Simulation summary

crystal & symmetry & functional & heat of formation [eV/atom] \\
\hline
UIrAl & P-62m & PET-OMat-S (machine-learned potential) & -0.7 \\